Calculated properties

Ge4SeS3 (Pm), holes; HSE06 with spin–orbit coupling; maximum power factor per unit relaxation time (PF/τ) for Seebeck magnitudes ≥ 100 μV/K at 300 K 14 ×10¹⁰ W/(m K² s)
Zr3Pd4Bi2Sb2 (I-42m), electrons; HSE06 with spin–orbit coupling; maximum power factor per unit relaxation time (PF/τ) for Seebeck magnitudes ≥ 100 μV/K at 300 K 2.5 ×10¹⁰ W/(m K² s); maximum power factor per unit relaxation time (PF/τ) for Seebeck magnitudes ≥ 100 μV/K at 600 K 36 ×10¹⁰ W/(m K² s)